tetragonal Fr1 Na2 O4 Ta1 (space group I4̄2m, No. 121) / HSE06 (remark: without LO-TO splitting) / ω_max(Γ) 846 cm^-1
tetragonal Ge1 Se4 Zn2 (space group I4̄2m, No. 121) / r2SCAN+D3(BJ)-ATM (remark: doubtful: it includes the strain energy of another functional's geometry) / heat of formation -0.6 eV atom⁻¹
trigonal Ge2 Mn1 Se1 Te2 (space group P3m1, No. 156) / PBEsol+SOC (remark: not the ground state) / largest local spin magnetic moment μ_spin 4.226 Bohr magnetons / magnitude of the largest atomic orbital magnetic moment 0.020 Bohr magnetons
triclinic Hf1 S2 Se2 Sn1 (space group P1̄, No. 2) / HSE12 (remark: doubtful) / calculated band gap 0.6 eV